Computed values

Ni12Ge3Sb (P4/mmm)
functional: DFT-r2SCAN
Ni 3d orbital occupancy per atom: 8.9
occupied Ni 3d band center relative to the Fermi level: -2.07 eV
Ge 4s orbital occupancy per atom: 1.5
occupied Ge 4s band center relative to the Fermi level: -9.91 eV
Ge 4p orbital occupancy per atom: 3.0
occupied Ge 4p band center relative to the Fermi level: -5.02 eV

HfPt6Ga (P4/mmm)
functional: DFT-r2SCAN
DOS at EF with SOC: 0.48 per eV per atom

monoclinic Ba₂OsOF₆ (Cc, No. 9)
functional: DFT-HSE06
theoretical E_gap: 2.44 eV

monoclinic Mg₂In₆Sn (C2/m, No. 12)
functional: DFT-r2SCAN
ε″ (interband, 3 eV): 5.8
ε″ (interband, 5 eV): 1.3

monoclinic Ba₂Ho(BO₃)₂Cl (P2₁/m, No. 11)
functional: DFT-r2SCAN
effective mass of electrons at an angle of 2° to the crystallographic c axis: 0.77 m_e
electron effective mass m* along a direction tilted 2° from the reciprocal axis a*: 1.2 m_e
electron effective mass along the b axis: 1.4 m_e

tetragonal TiIr₂Cu (P4/mmm, No. 123)
functional: DFT-r2SCAN
magnetization: 0.075 T
spin polarization at the Fermi level: -35 %

monoclinic Ba₄MgAu (P2₁/m, No. 11)
functional: DFT-r2SCAN
shortest Ba–Au distance: 3.32 Å
shortest Ba–Mg distance: 3.55 Å

tetragonal Y₂Cu₃AuAl₄ (P4̄m2, No. 115)
functional: DFT-r2SCAN
ε″ (interband, 0.5 eV): 48
ε″ (interband, 0.75 eV): 42
ε″ (interband, 1 eV): 32
ε″ (interband, 1.25 eV): 20
ε″ (interband, 1.5 eV): 17
ε″ (interband, 2 eV): 7.7